According to r2SCAN meta-GGA, Na₅TbW₄O₁₆ (I4₁/a) has a hole effective mass m_h* in the (001) plane of 14 mₑ and a hole effective mass along c of 11 mₑ. According to r2SCAN meta-GGA, Ca2Pd3ZnAs4 (P-4m2) has a 4d orbital population per Pd atom (occupied states) of 9.3, a Pd 4d-band center vs. E_F (occupied states) of -3.56 eV, a 3d orbital population per Zn atom (occupied states) of 10, a Zn 3d-band center vs. E_F (occupied states) of -7.82 eV, a 4s orbital population per As atom (occupied states) of 1.7 and an As 4s-band center vs. E_F (occupied states) of -11.40 eV. At the r2SCAN+rVV10 shifted to the HSE06 gap level, C₁₆H₁₅ClN₂O₂S (P1̄) shows a direct absorption edge (α = 1 μm⁻¹) of 4.14 eV, a computed onset–gap separation (E_onset − E_gap) of 0.03 eV, a direct absorption edge (α = 10 μm⁻¹) of 4.14 eV, an α at 589 nm (direct transitions only) of 0.00 per μm and a limiting efficiency of a 0.5-micrometre-thick solar cell based on the direct absorption spectrum of 0.0 %. At the r2SCAN+U+rVV10 level, MoOCl₃ (P2₁/c) shows a total magnetic moment per atom of 0.00 μB/atom. At the r2SCAN meta-GGA level, ScPd4Au (Cmmm) shows a Bader partial charge averaged over Sc sites of 1.69 e, a Bader partial charge averaged over Pd sites of -0.27 e and a Bader partial charge averaged over Au sites of -0.60 e. At the r2SCAN meta-GGA level, Ba₂AuGa (P2₁/m) shows a ħω_p of 1.73 eV, an RMS Fermi velocity of 2.93 ×10⁵ m/s, a ρ·λ of 53.6 ×10⁻¹⁶ Ω m², a smallest intraband plasma frequency of 1.06 eV, a largest intraband plasma frequency of 2.45 eV and a ρλ product along the best axis of 29.4 ×10⁻¹⁶ Ω m². According to r2SCAN meta-GGA, the 121Sb Mössbauer spectrum of Sc6CSb2 (Fm-3m) has a δ(Sb) relative to InSb of 2.21 mm/s and an antimony nuclear quadrupole coupling e²Qq of 0.00 mm/s. According to r2SCAN meta-GGA, Pt₇Ga (Fm3̄m) has a bulk modulus B_0 of 255 GPa.